DFT results

crystal, symmetry, system, method, remark, result
aqueous equilibrium [TiO(OH)4]²⁻ + Cl⁻ + H⁺ ⇌ [TiO2Cl(OH)]²⁻ + 2 H2O, -, -, LC-ωPBE-D3(BJ)/SMD//B3LYP-D4 with no outer waters and a literature proton hydration energy, "not checked against measurements, and ωB97M-V/SMD's mean absolute error on binding constants is 8.1 log units", log10 of the equilibrium constant at 25 °C 12.4
SiO2 on Si0.75Ge0.25(001) biaxially strained to the Si lattice constant, -, added As atom (bonded to 3 Si at 2.42 to 2.46 Å; 0.6 Å into the Si0.75Ge0.25 from the interface) at a Si dangling bond (backed by three Si) with As in place of the Si (charge 0; 0.6 Å into the Si0.75Ge0.25 from the interface) in a stack, PBEsol ΔSCF on HSE06 geometries, atoms' shifts narrowly missed their lab check; one small model of the interface; the alloy is an ordered stand-in, "difference of the As 3d binding energy from that of gaseous AsH3 (the solid's counted from the valence band maximum of Si0.75Ge0.25, and the gas's from the vacuum level) -7.69 eV"
InGaZnO4 (R3m) with [F_O] = 7.7×10²⁰ cm⁻³ (1.56% of all O sites), -, "crystal with Ga and Zn in separate layers, periodic array of neutral dopants, site beside 1 Ga and 3 Zn, at the undoped r2SCAN lattice, site symmetry 3m, no spin-orbit coupling", r²SCAN, "not checked against measurements; another form is close in energy, and other methods may prefer it", number of free electrons per dopant 1
InGaZnO4, P2/m, "Zn–Zn defect pair (Zn_Ga–Zn_Ga), Ga and Zn ordered in rows, charge -1, spin 1/2, about Cs symmetry, nucleus: O with 3 Zn at 2.00 to 2.04 Å, with the most spin", HSE06, -, isotropic ¹⁷O hyperfine coupling a -53.4 MHz; axial ¹⁷O hyperfine coupling b (A∥ = a + 2b) -122 MHz; quadrupole coupling eQVzz/h of ¹⁷O -13.4 MHz; field-gradient asymmetry η 0.02; net spin on the atom (in its Voronoi cell) 0.814 electrons; net s spin on the atom (in its PAW sphere) 0.013 electrons